Calculated properties

According to hybrid DFT (HSE06), Pd substituting for As (Pd_As) in monoclinic arsenic(III) selenide (on the 4e site with 3 Se neighbours at a mean 2.42 Å) has a shortest Pd–Se separation, defect charge -3 of 2.40 Å and an off-centre displacement of the Pd atom at charge -3 of 1.18 Å.